Computed values

Task: estimate the PET-OMAD-S (machine-learned potential) result for Ga7P6Sb [Cm].
Answer: bulk elastic modulus 73 GPa

Task: estimate the optB88-vdW result for ordered Ga0.5In0.5P0.5As0.5 [Ima2].
Answer: volume 25.6 Å^3/atom